BaGa2B2O7 (Cmcm) by r²SCAN -> electrons per atom (filled shells, Ba 5p) 5.9, band centre from the valence band top (filled shells, Ba 5p) -9.86 eV, electrons per atom (filled shells, Ga 4s) 0.5, band centre from the valence band top (filled shells, Ga 4s) -5.41 eV, electrons per atom (filled shells, Ga 4p) 0.8, band centre from the valence band top (filled shells, Ga 4p) -3.26 eV
monoclinic Sr2PtSi2 (C2/m) by r²SCAN -> mean interband ε2 from 800 to 2500 nm 16